Computed values

* LaY₅Nb₂O₁₄ in C2/m: PBE (remark: doubtful: it includes the strain energy of another functional's geometry) ΔEf -3.3 eV atom⁻¹
* MoW₅CoIr in Pmm2: PET-OMat-S (machine-learned potential) ΔEf 0.1 eV atom⁻¹
* Ni₆CuAgAl₈ in Cmmm: PBE (remark: doubtful: it includes the strain energy of another functional's geometry) ΔEf -0.5 eV atom⁻¹
* Ga2TeS in R3m: PET-OMat-S+D3(BJ) (machine-learned potential) ΔEf -0.4 eV atom⁻¹
* InGaN₂ in R3m: PBEsol (remark: doubtful: it includes the strain energy of another functional's geometry) ΔEf -0.2 eV atom⁻¹
* Li₂HfF₆ (lithium hexafluorohafnate) in P-31m: r2SCAN (remark: doubtful: it includes the strain energy of another functional's geometry) ΔEf -3.7 eV atom⁻¹
* Mg₃Cd₃S₃TeSe₂ in P31m: PBE ΔEf -0.9 eV atom⁻¹
* In₂Ga₃AlSbAs₅ in Cm: r2SCAN+D4 (remark: doubtful: it includes the strain energy of another functional's geometry) ΔEf -0.3 eV atom⁻¹
* ScGe₂NbO₈ in I-4m2: MACE-MPA-0+D3(BJ) (machine-learned potential) ΔEf -2.5 eV atom⁻¹
* Ti₂CoCuSb₂ in R3m: PBEsol ΔEf -0.4 eV atom⁻¹
* CdPdO₂ in Pmna: LDA (remark: doubtful: it includes the strain energy of another functional's geometry) ΔEf -0.9 eV atom⁻¹
* MoW3P4Br4, sheet: PW91 (remark: doubtful: it includes the strain energy of another functional's geometry) ΔEf -0.1 eV atom⁻¹
* GaAlSbBi in R3m: MACE-MPA-0 (machine-learned potential) ΔEf -0.1 eV atom⁻¹
* SnBiSbTe₄ in R3m, isolated sheet, 1 ML: PET-OMat-S (machine-learned potential) (remark: doubtful: it includes the strain energy of another functional's geometry) ΔEf -0.2 eV atom⁻¹
* AuCu2Al in Pmmm: AM05 (remark: doubtful: it includes the strain energy of another functional's geometry) ΔEf -0.2 eV atom⁻¹
* Si₃C₂Ge in I-4m2: PET-OMAD-S (machine-learned potential) ΔEf 0.1 eV atom⁻¹